Simulation summary

TaV₂CN₂ [Cm, monoclinic]; DFT (PBEsol) (remark: without LO-TO splitting); maximum zone-center phonon frequency (no LO-TO splitting) 745 cm^-1
BaAu₂SnTe₂Se₂ [C2, monoclinic]; r2SCAN meta-GGA (remark: without LO-TO splitting); maximum zone-center phonon frequency (no LO-TO splitting) 217 cm^-1
NbVO₅ [Ama2, orthorhombic]; r²SCAN+D3(BJ)-ATM (remark: without LO-TO splitting); maximum zone-center phonon frequency (no LO-TO splitting) 1058 cm^-1
Cu₄Sn [I4/m, tetragonal], -1.6% equibiaxial strain in (001); PET-MAD-S 1.6 (machine-learned potential) (remark: without LO-TO splitting); maximum zone-center phonon frequency (no LO-TO splitting) 209 cm^-1
C2ClNO [P-1], at 1.5 GPa; PET-OMAD-S+D3(BJ) (machine-learned potential) (remark: without LO-TO splitting); maximum zone-center phonon frequency (no LO-TO splitting) 2263 cm^-1
LuAuOSe [Cmme, orthorhombic]; MACE-MPA-0 (machine-learned potential) (remark: without LO-TO splitting); maximum zone-center phonon frequency (no LO-TO splitting) 453 cm^-1
Cs₂RbTlCl₄ [I4/mmm, tetragonal], uniaxially strained by -2% along [001]; r2SCAN meta-GGA (remark: without LO-TO splitting); maximum zone-center phonon frequency (no LO-TO splitting) 156 cm^-1
CoMo₃ [Immm, orthorhombic]; HISS (remark: without LO-TO splitting); maximum zone-center phonon frequency (no LO-TO splitting) 273 cm^-1